r²SCAN run on ScLaS2 (space group R-3m) finished: net magnetic moment = 0.00 μB/atom
r²SCAN run on Co6Ru2Al17Ge3 (space group Amm2) finished: net magnetic moment = 0.00 μB/atom